{"compound": "Si dangling-bond defect of the Si_2O≡Si type near the interface of HfSiO4 on Si(001)", "system": "0.7 Å into the Si from interface 1, the upper (001) face of Si against HfSiO4, total charge 0, reaction: Si-H → bare Si + H in a nearby bond", "method": "r2SCAN + transition-state theory with a kT/h prefactor", "remark": "one path at one site in one model; the same calculation in HSE06 missed its lab check", "log10 of the zero-point-corrected forward rate per second (at 125 °C)": -21.9, "log10 of the zero-point-corrected forward rate per second (at 400 °C)": -7.4, "log10 of the zero-point-corrected reverse rate per second (at 125 °C)": 3.0, "log10 of the zero-point-corrected reverse rate per second (at 400 °C)": 7.3}
{"compound": "clean (111) surface of aluminum", "system": "surface Al atom (bonded to 9 Al, and to Si of the adsorbate; 0.2 Å above the adsorbate-free surface's top heavy atom) beside intact adsorbed SiHCl3, coverage 0.91 per nm²", "method": "r2SCAN+rVV10", "remark": "partly dissociated, with a bond stretched by over 18%; at best metastable, as a reacted form is lower", "shortest bond length Al-Al [Å]": 2.82, "longest bond length Al-Al [Å]": 2.95, "bond length Al-Si (to the adsorbate) [Å]": 2.51}
{"compound": "amorphous Zr2Al2O7", "system": "reaction Zr-O + H2 → Zr-H + H-O of one molecule with one Zr-O bond, at one 2.21 Å bond picked as typical, with the attacked Zr bonded to 7 O, and the leaving O to 2 Al and 1 Zr at angles of 97° and 139° to the bond", "method": "r2SCAN+rVV10", "remark": "this method missed its lab check on reaction energies; a learned potential made the glass; other bonds change too; the search is unsure in glasses with a metal; the attacked bond doesn't fully break", "free energy of reaction (each gas at 1 bar, 25 °C) [eV]": 2.59, "free energy of reaction (each gas at 1 bar, 400 °C) [eV]": 3.11, "free energy of reaction (each gas at 1 bar, 900 °C) [eV]": 3.80}
{"compound": "ordered Hf0.5Zr0.5O2", "space_group": "Pc", "system": "Sr–Si defect pair (SrHf–SiHf), polar orthorhombic phase, Hf and Zr in alternate (001) planes, charge -1, spin 1/2, about C1 symmetry, nucleus: Zr with 7 O at 2.06 to 2.34 Å, 2.15 Å from the atom with the most spin", "method": "DD-PBE0 on HSE06 geometries", "remark": "this charge is never the stable one; the isotropic part lacks core polarization", "axial ⁹¹Zr hyperfine coupling b (A∥ = a + 2b) [MHz]": -2.83}
{"compound": "clean (111) surface of palladium", "system": "Ge atom (in GeH; bonded to H, and to 3 Pd of the surface) of reacted GeH4 (split into GeH (on Pd) and 3 × H (on Pd)), coverage 0.95 per nm²", "method": "RPBE ΔSCF on r2SCAN+rVV10 geometries", "remark": "its lab check passed, but had no case like this; a 3p hole stands in for the 3d one; other products may be lower", "core-level Ge 3d5/2 binding energy (from the Fermi level, calibrated to one measured line) [eV]": 29.30}
{"compound": "Hf(NMe2)4 adsorbed on GaN(10-10), with one F on each top Ga and one H on each top N", "system": "coverage 1.01 per nm², reacted: HfC8H25N4 (with H from the surface, on F)", "method": "r2SCAN+rVV10", "remark": "not checked against measurements; other products may be lower", "reactive adsorption energy from the gas (negative if exothermic) [eV]": -2.41}
{"compound": "dissociation of adsorbed SiH2I2 into adsorbed SiH2I and I on the Cl-covered, Si-terminated NbSi2(10-12) surface (9.1 Cl nm⁻²)", "system": "1.53 nm² cell", "method": "harmonic transition-state theory on rev-vdW-DF2", "remark": "this method missed its lab check on clean surfaces' barriers; the surface itself rearranges; the layer rearranges into a lower form than its reference; it may split as it lands; the layer has a lower arrangement that the search missed; counts from the reactant's rearranged layer; the top may be too high, as its layer is in a higher form than the reactant's; the search may have missed a lower arrangement of the layer; may include a further rebuilding of the surface", "log10 of the forward rate constant in s⁻¹ (200 °C)": -16.7, "log10 of the forward rate constant in s⁻¹ (300 °C)": -11.7, "log10 of the forward rate constant in s⁻¹ (400 °C)": -8.1}
{"compound": "4H-SiC", "space_group": "P6_3mc", "system": "F–Al defect pair (F_{i}–Al_{Si}), in its lowest form at each charge", "method": "DFT-r2SCAN", "remark": "not checked against measurements", "relaxation volume (charge 0) [Å³]": 12.8, "slope of the formation energy with tensile biaxial strain in the (001) plane (charge 0) [meV/%]": -186, "slope of the formation energy with tensile strain under uniaxial stress along [100] (charge 0, minimum over orientations) [meV/%]": -76, "slope of the formation energy with tensile strain under uniaxial stress along [100] (charge 0, maximum over orientations) [meV/%]": -71}
{"compound": "CdI2-type HfS2", "system": "vanadium on the Hf site, with the pure elements as reservoirs", "method": "rev-vdW-DF2 with HSE06 band edges", "remark": "not checked against measurements", "formation energy with Fermi level in mid gap [eV]": 2.78, "most stable charge with Fermi level in mid gap [e]": -1}
{"compound": "the reaction SiBr2Cl* → SiBr2* + Cl* on Sc/Si-terminated ScSi(010) (axes c < a < b)", "method": "harmonic transition-state theory on RPBE//rev-vdW-DF2", "remark": "the barrier may be too low, as DFT didn't follow the whole path", "log10 of the forward rate constant in s⁻¹ (200 °C)": 11.3, "log10 of the forward rate constant in s⁻¹ (300 °C)": 11.5, "log10 of the forward rate constant in s⁻¹ (400 °C)": 11.6, "log10 of the backward rate constant in s⁻¹ (300 °C, per site at unit coverages)": 0.6}
{"compound": "bare Ir(111)", "system": "ordered monolayer of the phosphonic acid C6H6F9O3P (R-PO(OH)2 → RPO3H* + ½ H2, R = 1H,1H,2H,2H-perfluorohexyl)", "method": "optB88-vdW on rev-vdW-DF2 geometries", "remark": "not checked against measurements; a thicker slab probably binds a little more strongly; a small difference, which magnifies errors", "reaction energy per added molecule (on going from 2.24 to 2.62 per nm², negative if favourable) [eV]": -2.7, "reaction energy per added molecule (on going from 2.62 to 3.14 per nm², negative if favourable) [eV]": -3.0}
{"compound": "amorphous ternary oxide containing gallium and zinc in a mole ratio of 5 to 1", "system": "O atom (bonded to 3 Ga; 3.30 Å from the defect) at interstitial H (charge +1; as a hydroxyl; nearest metals Ga at 2.3 Å, Ga at 2.4 Å, Ga at 2.6 Å, Zn at 2.6 Å and Ga at 3.1 Å)", "method": "DFT-r2SCAN", "remark": "such values missed their lab check; a learned potential made the glass", "quadrupole coupling C_Q of ¹⁷O [MHz]": 5.61, "field-gradient asymmetry η": 0.69}
{"compound": "reaction HI* → H* + I* on Rh(111) precovered with 1.9 (Cp) per nm²", "system": "1.57 nm² cell", "method": "r2SCAN+rVV10//rev-vdW-DF2", "remark": "the same calculation in rev-vdW-DF2 missed its lab check on clean surfaces' barriers; the saddle is mainly another motion than the bond's breaking; the slab's lower magnetic state isn't used", "activation barrier from the adsorbed reactant [eV]": 0.03, "reverse activation barrier from the separately adsorbed products [eV]": 2.36}
{"compound": "amorphous In-Ga-Zn-O (In:Ga:Zn = 1:4:1)", "system": "In atom (bonded to 6 O; 2.80 Å from the defect) at interstitial H (charge +1; as a hydroxyl; nearest metals Ga at 2.3 Å, Zn at 2.3 Å, Ga at 2.4 Å, Ga at 2.5 Å and In at 2.8 Å)", "method": "LAK on r2SCAN geometries", "remark": "such values missed their lab check, which had only other elements; a learned potential made the glass; the sign means little, as η is near 1", "quadrupole coupling C_Q of ¹¹⁵In [MHz]": 191}
{"compound": "As-vacancy defect close to the HfO2-on-InAs(001) interface (InAs termination: In)", "system": "5.0 Å into the InAs from interface 1, the upper cation-terminated (001) face of InAs against HfO2, at a site bonded to 4 In", "method": "DFT-HSE06", "remark": "one site in one model; one charge is only metastable; this method missed its lab check; includes rebonding", "mass-weighted displacement ΔQ between the charge states (+1/-1) [amu^½ Å]": 18.4}
{"compound": "NiSi2", "space_group": "Fm-3m", "system": "In migration by the vacancy mechanism, on Si's site, paired with a vacancy of Si", "method": "DFT-r2SCAN", "Bader charge of In (at the transition state) [e]": 0.61, "magnetic moment of In (at the transition state) [μB]": 0, "relaxation volume (at the transition state) [Å³]": 2.1, "shortest In-Ni distance (at the transition state) [Å]": 2.45, "shortest In-Si distance (at the transition state) [Å]": 2.73}
{"compound": "an O vacancy near the interface of SiO2 on Si(110)", "system": "2.4 Å into the amorphous SiO2 from interface 1, at a site bonded to 2 Si", "method": "DFT-HSE06", "remark": "one site in one model; a metastable level; not converged with the cell's size; this method missed its lab check", "transition level above valence band of Si (+2/+1) [eV]": 0.44, "transition level below conduction band of Si (+2/+1) [eV]": 0.69, "transition level above valence band of amorphous SiO2 (+2/+1) [eV]": 3.97, "transition level below conduction band of amorphous SiO2 (+2/+1) [eV]": 3.50}
{"compound": "beta-Ga2O3", "system": "H–Hf defect pair (H_{i}–Hf_{Ga}), in its lowest form at each charge", "method": "DFT-HSE06", "remark": "the pair may not be bound; not checked against measurements", "lowest principal value of the elastic dipole (positive if it expands the crystal) (charge +2, Fermi level at the valence band top) [eV]": 10.1, "middle principal value of the elastic dipole (positive if it expands the crystal) (charge +2, Fermi level at the valence band top) [eV]": 14.0, "highest principal value of the elastic dipole (positive if it expands the crystal) (charge +2, Fermi level at the valence band top) [eV]": 14.2}
{"compound": "Ni2Si", "space_group": "Pnma", "system": "Nb on Ni's site, the lowest of the inequivalent sites", "method": "RPBE on r2SCAN geometries", "remark": "not checked against measurements", "solution energy (against bulk Nb and bulk Ni) [eV]": 0.77}
{"compound": "aqueous oxidation of the Ge-Si bond of Ge(OH)2-Si on an edge of a ten-atom cage cut from silicon and capped with H, as on a (100) face, with Si elsewhere (a cluster model of SiGe) by peracetic acid", "system": "3 further explicit waters, etchant at 1 mol/L, an alternative to the lowest path found, multistep oxidation", "method": "ωB97M-V/C-PCM//B3LYP-D4", "remark": "this method missed its lab check; probably too high, as this functional overestimates saddles with a long O-O bond; ωB97M-V's barriers for Ge and SiGe are far above those from measured etch rates", "Gibbs energy barrier at 25 °C (largest rise from the reactants or any minimum reached first) [kJ/mol]": 89.6}
{"compound": "hexagonal VN", "space_group": "P-6m2", "system": "Ni diffusion via vacancies, on N's site, paired with a vacancy of N", "method": "PBEsol on r2SCAN geometries", "remark": "the same calculation in r2SCAN missed its lab check; a lower path may be missing", "activation energy of diffusion at a fixed vacancy concentration [eV]": 2.25}
{"compound": "beta-Si3N4", "space_group": "P63/m", "system": "Si on N's site next to Si on N's site, in its lowest form at each charge", "method": "DFT-r2SCAN", "remark": "not checked against measurements", "relaxation volume (charge -2, Fermi level at the valence band top) [Å³]": 22.8, "relaxation volume (charge -2, Fermi level at the conduction band bottom) [Å³]": 18.2, "slope of the formation energy with tensile biaxial strain in the (001) plane (charge -2, Fermi level at the valence band top) [meV/%]": -504, "slope of the formation energy with tensile strain under uniaxial stress along [100] (charge -2, Fermi level at the valence band top, minimum over orientations) [meV/%]": -392, "slope of the formation energy with tensile strain under uniaxial stress along [100] (charge -2, Fermi level at the valence band top, maximum over orientations) [meV/%]": 176}
{"compound": "borosilicate glass with four B to 15 Si (modelled as Si30B8O72)", "system": "reaction B-O + HCl → B-Cl + H-O of one molecule with one B-O bond, at one 1.36 Å bond picked for a low transition state, with the attacked B bonded to 3 O, and the leaving O to 1 B and 1 Si at an angle of 138° to the bond", "method": "r2SCAN+rVV10", "remark": "the glass is a bond-switching model; the attacked bond doesn't fully break", "zero-point correction to the transition-state energy (relative to the free gas and the empty glass) [eV]": 0.00, "zero-point correction to the reaction energy (from the free gas and the empty glass) [eV]": 0.13}
{"compound": "C on Ga's site with added H near the interface of Al2O3 on cation-terminated In0.5Ga0.5As(001)", "system": "2.9 Å into the In0.5Ga0.5As from interface 1, the upper cation-terminated (001) face of In0.5Ga0.5As against Al2O3", "method": "DFT-HSE06", "remark": "one site in one model", "net spin moment (charge state -2) [μB]": 0.00}